Calculated properties

compound	system	method	remark	result
the gas-phase dissociation RhMeCl → RhMe + Cl	-	ωB97M-V//ωB97X-D3(BJ)	not checked against measurements; a ground state's spin is unsure	bond dissociation energy (BDE) at 0 K 3.35 eV
4H-silicon carbide	I replacing C, site 2b, first coordination shell 4 × Si, average site–Si distance 1.88 Å	r²SCAN	the spin is unsure	number of unpaired electrons (q = +3) 0.0; number of unpaired electrons (q = +2) 1
polar tetragonal (P4mm) BaTiO3(001) slab between the (001) faces of two short-circuited platinum electrodes	21 cation planes thick, ending in TiO2, fcc Pt strained to fit the film, abrupt single-domain model	TASK on r²SCAN+rVV10 geometries	not checked against measurements; carriers spilled into the film in r2SCAN+rVV10, so barriers and fields reflect a pinned band edge, not the interface	out-of-plane E-field in the film (negative if depolarizing) -1.9 MV/cm
amorphous In-Ga-Zn oxide (In:Ga:Zn = 1:3:2)	In atom (bonded to 6 O; to 5 O without the defect; 3.59 Å from the defect) at an O vacancy (charge +2; the missing O was bonded to 2 In, 1 Ga and 1 Zn; nearest metals In at 2.1 Å, Ga at 2.2 Å, Zn at 2.5 Å, Zn at 3.6 Å and In at 3.6 Å)	r²SCAN	such values missed their lab check, which had only other elements; a learned potential made the glass	¹¹⁵In NMR quadrupolar coupling parameter C_Q -305 MHz; quadrupole asymmetry parameter η 0.50